DFT results

A Ga atom (bonded to 4 O; 3.98 Å from the defect) at an O vacancy (charge 0; the missing O was bonded to 1 In, 1 Ga and 2 Zn; nearest metals In at 1.7 Å, Ga at 1.7 Å, Zn at 2.4 Å, Zn at 2.8 Å and In at 3.6 Å) in amorphous form of InGaZnO4 was studied in r²SCAN (remark: such values missed their lab check; a learned potential made the glass), where its C_Q(⁷¹Ga) equals 15.0 MHz and its quadrupole asymmetry parameter η equals 0.80.
Within r²SCAN, a Ga atom (with a share of the trapped electrons; neighbours O at 1.86, 1.91 and 1.93 Å; nearest metal Ga at 2.43 Å; 2.97 Å from the defect) at interstitial H (charge -1; as a hydroxyl; nearest metals Ga at 2.4 Å, In at 2.6 Å, Ga at 2.9 Å, Ga at 3.0 Å and Ga at 3.1 Å) in a-In-Ga-O (cation ratio In:Ga = 1:1) (remark: such values missed their lab check; a learned potential made the glass; metals trap two of the electrons, and in HSE06 such forms are almost never as stable as charge +1; includes a lasting rearrangement of the glass; the sign means little, as η is near 1) is found to have a C_Q(⁷¹Ga) of 16.8 MHz and a quadrupole asymmetry parameter η of 0.94.